DFT results

Within DFT (PBEsol), BNb2Sn (P63/mmc) is found to have a resistivity at 300 K of 18.7 μΩ cm.
ordered Mg0.5Cd0.5In (P4/mmm) was studied in DFT (r2SCAN), where its resistivity at 300 K equals 7.8 μΩ cm.
CaCdPt2Sr (Pnma) was studied in DFT (r2SCAN), where its resistivity at 300 K equals 36.4 μΩ cm.
C2ScW (R-3m) was studied in DFT (r2SCAN), where its resistivity at 300 K equals 70.9 μΩ cm.
Within DFT (r2SCAN), B4HfMg (P6/mmm) is found to have a resistivity at 300 K of 7.2 μΩ cm.
Cu9Ge4Sr (I4/mcm) was studied in DFT (r2SCAN), where its resistivity at 300 K equals 19.0 μΩ cm.
Ca4Ga3Zn (Pmm2) was studied in DFT (r2SCAN), where its resistivity at 300 K equals 52.7 μΩ cm.
HoAlB4 (Cmmm) was studied in DFT (r2SCAN), where its resistivity at 300 K equals 10.9 μΩ cm.